Simulation summary

Compound  Symmetry  Case  Functional  Heat of formation [eV per atom]
delafossite-type copper tantalum nitride  -  -  GGA-PBE  -0.53
SnMgCa2N  #123  -  r2SCAN+rVV10  -0.86
Ti3Zn2B5  R-3m  -  GGA-PBE  -0.81
FeAsS  P21/c  -  r²SCAN  -0.36
LaCl2F  P63/mmc  -  optB86b-vdW  -3.19
TaAgCs2Te4  #70  -  GGA-PBE  -0.68
Ga2Eu3As4  #15  -  GGA-PBE  -0.89
EuCa2SbN  #123  -  r²SCAN  -1.26
IrO3 (iridium(VI) oxide)  #167  -  r²SCAN  -0.61
Zn2SrP2  #164  -  r2SCAN+rVV10  -0.84
Nb4Co5Sb5  I-4  -  GGA-PBE  -0.38
Co2TiZr  #225  -  r²SCAN  -0.32
CaMn3GeO8  Cm  -  r2SCAN+U  -2.20
KMnCrTe2  Cccm  -  r²SCAN  -0.74
W6VTa2As  #129  no spin  r²SCAN  -0.16
Zr2NbC  P63/mmc  -  r²SCAN  -0.35
LiSrAuGe  F-43m  -  GGA-PBE  -0.42
Co2CaO6  #162  -  r²SCAN  -1.43
SrFe2Ge2  C2/m  -  r²SCAN  -0.26
H2Si3O5  #82  -  GGA-PBE  -2.06
Cr5InS8  #8  -  r²SCAN  -0.98
K2RuSbO6  R-3  -  r²SCAN  -1.59
Cu3ZnO8As  #160  -  r²SCAN  -0.82
Na2NiMnO4  Imma  -  r²SCAN  -1.78